DFT results

According to HSE06 with spin–orbit coupling, Cd0.9375Mg0.0625S0.0625Se0.9375/Zn0.5Mg0.5Se0.4375Te0.5625, strained to InP (001) has a conduction band discontinuity ΔEc (positive if higher in Zn0.5Mg0.5Se0.4375Te0.5625) of 1.215 eV, a valence band discontinuity ΔEv (positive if higher in Cd0.9375Mg0.0625S0.0625Se0.9375) of -0.412 eV, a theoretical Eg(Cd0.9375Mg0.0625S0.0625Se0.9375) of 1.474 eV and a theoretical Eg(Zn0.5Mg0.5Se0.4375Te0.5625) of 2.277 eV.
At the r2SCAN level, Ni3In on amorphous SiO2 (remark: a learned potential made the glass) shows an effective workfunction Φ_eff of 4.056 eV, a work function of the separated electrode of 4.257 eV and an unrelaxed W_sep of 0.165 J/m².
According to r2SCAN+rVV10 with HSE06 band edges, a ScPdSb(110) [F-43m]/InAs(110) [F-43m] heterostructure has a valence band discontinuity ΔEv (positive if higher in ScPdSb) of 1.17 eV and a conduction band discontinuity ΔEc (positive if higher in ScPdSb) of 1.28 eV.
At the r2SCAN level, amorphous Hf0.5Zr0.5O1.45N0.36 on Si (remark: a learned potential made the glass; this method failed its lab check) shows a dielectric layer mass density of 7.375 g/cm³ and an ion-clamped dielectric constant of the insulator of 5.034.